Computed values

Y$_{2}$IrO$_{5}$ in No. 2; r2SCAN; crystal density: 7.33 g cm⁻³; energy relative to competing phases: 81 meV per atom; E$_{coh}$: 6.41 eV/atom
AgZnBSe$_{3}$ in No. 9; r2SCAN+rVV10; crystal density: 5.76 g cm⁻³; energy relative to competing phases: 56 meV per atom; E$_{coh}$: 3.54 eV/atom
ScAgC in No. 2; r2SCAN; crystal density: 6.14 g cm⁻³; energy relative to competing phases: 38 meV per atom; E$_{coh}$: 5.20 eV/atom; electronic DOS g(E$_{F}$): 0.26 per eV per atom
Mg$_{2}$Sc$_{2}$O$_{5}$ in No. 63; r2SCAN; crystal density: 3.88 g cm⁻³; energy relative to competing phases: 71 meV per atom; E$_{coh}$: 6.25 eV/atom
NaTi$_{2}$Se$_{3}$ in No. 194; r2SCAN; crystal density: 4.75 g cm⁻³; energy relative to competing phases: 17 meV per atom; E$_{coh}$: 4.35 eV/atom; electronic DOS g(E$_{F}$): 0.16 per eV per atom
Pd7Pt6Cu19 in Fm-3m; r2SCAN; crystal density: 12.46 g cm⁻³; E$_{coh}$: 4.41 eV/atom; electronic DOS g(E$_{F}$): 0.329 per eV per atom
Zr$_{2}$PON in No. 51; r2SCAN+rVV10; crystal density: 5.62 g cm⁻³; energy relative to competing phases: 6 meV per atom; E$_{coh}$: 6.91 eV/atom
FeCr3O8 in Cmmm; r2SCAN; crystal density: 5.07 g cm⁻³; energy relative to competing phases: 31 meV per atom; E$_{coh}$: 5.11 eV/atom; electronic DOS g(E$_{F}$): 0.16 per eV per atom
Cs4SiTe4 in P-43m; r2SCAN+rVV10; crystal density: 4.29 g cm⁻³; energy relative to competing phases: 65 meV per atom; E$_{coh}$: 2.98 eV/atom
CrFeGe in No. 59; r2SCAN; crystal density: 7.44 g cm⁻³; energy relative to competing phases: 145 meV per atom; E$_{coh}$: 3.91 eV/atom; electronic DOS g(E$_{F}$): 0.31 per eV per atom
Cd$_{3}$InCr$_{8}$AsSe$_{3}$S$_{12}$ in No. 6; r2SCAN; crystal density: 4.59 g cm⁻³; energy relative to competing phases: 29 meV per atom
ZrTi$_{3}$CrMn$_{3}$Fe$_{4}$ in No. 160; r2SCAN; crystal density: 6.68 g cm⁻³; E$_{coh}$: 4.42 eV/atom; electronic DOS g(E$_{F}$): 0.565 per eV per atom
RbBeSb in No. 198; r2SCAN; crystal density: 4.15 g cm⁻³; energy relative to competing phases: 223 meV per atom; E$_{coh}$: 2.53 eV/atom
BaNiInO$_{4}$ in No. 59; r2SCAN+U; crystal density: 5.96 g cm⁻³; energy relative to competing phases: 121 meV per atom
SrSc3As3 in C2/m; r2SCAN; crystal density: 4.50 g cm⁻³; energy relative to competing phases: 36 meV per atom; E$_{coh}$: 4.59 eV/atom; electronic DOS g(E$_{F}$): 0.46 per eV per atom
BiIrO$_{3}$ in No. 9; r2SCAN+rVV10; crystal density: 10.88 g cm⁻³; energy relative to competing phases: 100 meV per atom; E$_{coh}$: 4.77 eV/atom; electronic DOS g(E$_{F}$): 0.31 per eV per atom
ZrNbMoN$_{5}$ in No. 62; r2SCAN; crystal density: 5.66 g cm⁻³; energy relative to competing phases: 62 meV per atom; E$_{coh}$: 6.20 eV/atom
CdSb$_{4}$S$_{4}$ in No. 164; r2SCAN+D4; crystal density: 5.18 g cm⁻³; energy relative to competing phases: 71 meV per atom; electronic DOS g(E$_{F}$): 0.03 per eV per atom
InRuO$_{4}$ in No. 13; r2SCAN; crystal density: 6.65 g cm⁻³; energy relative to competing phases: -2 meV per atom; E$_{coh}$: 4.72 eV/atom
NiInC in No. 2; r2SCAN; crystal density: 6.84 g cm⁻³; energy relative to competing phases: 96 meV per atom; E$_{coh}$: 4.94 eV/atom; electronic DOS g(E$_{F}$): 0.38 per eV per atom
BaFeTe3 in P1; r2SCAN; crystal density: 5.28 g cm⁻³; energy relative to competing phases: 77 meV per atom; E$_{coh}$: 3.54 eV/atom; electronic DOS g(E$_{F}$): 0.20 per eV per atom
Ba$_{2}$RuO$_{6}$ in No. 44; r2SCAN; crystal density: 5.94 g cm⁻³; energy relative to competing phases: 54 meV per atom; E$_{coh}$: 4.93 eV/atom; electronic DOS g(E$_{F}$): 0.31 per eV per atom
Mn$_{7}$Co$_{11}$C$_{2}$ in No. 84; r2SCAN; crystal density: 7.76 g cm⁻³; E$_{coh}$: 4.51 eV/atom; electronic DOS g(E$_{F}$): 0.251 per eV per atom
Y3MoN5 in Pnma; r2SCAN; crystal density: 5.11 g cm⁻³; energy relative to competing phases: 5 meV per atom; E$_{coh}$: 6.15 eV/atom
Mo$_{3}$B$_{4}$O$_{15}$ in No. 6; r2SCAN; crystal density: 3.46 g cm⁻³; energy relative to competing phases: 32 meV per atom; E$_{coh}$: 6.08 eV/atom
Mg$_{4}$VO$_{5}$ in No. 166; r2SCAN; crystal density: 4.04 g cm⁻³; energy relative to competing phases: 7 meV per atom; E$_{coh}$: 5.40 eV/atom
CoGaNbS$_{4}$ in No. 115; r2SCAN+rVV10; crystal density: 4.78 g cm⁻³; energy relative to competing phases: 122 meV per atom; E$_{coh}$: 4.71 eV/atom; electronic DOS g(E$_{F}$): 0.36 per eV per atom
half-Heusler CoMnTe; r2SCAN; crystal density: 8.03 g cm⁻³; energy relative to competing phases: 243 meV per atom; E$_{coh}$: 3.56 eV/atom; electronic DOS g(E$_{F}$): 0.41 per eV per atom
In$_{3}$AsS$_{4}$ in No. 11, spin polarisation off; r2SCAN+rVV10; crystal density: 4.57 g cm⁻³; E$_{coh}$: 3.53 eV/atom
Li26MgBi9 in P63/mcm; r2SCAN+rVV10; crystal density: 4.58 g cm⁻³; energy relative to competing phases: 28 meV per atom; E$_{coh}$: 2.44 eV/atom; electronic DOS g(E$_{F}$): 0.14 per eV per atom
BaV3Rh5 in P-1; r2SCAN; crystal density: 8.36 g cm⁻³; energy relative to competing phases: 88 meV per atom; E$_{coh}$: 5.12 eV/atom; electronic DOS g(E$_{F}$): 0.64 per eV per atom
hexagonal FeInO$_{3}$; r2SCAN+U+rVV10; crystal density: 6.19 g cm⁻³; energy relative to competing phases: 14 meV per atom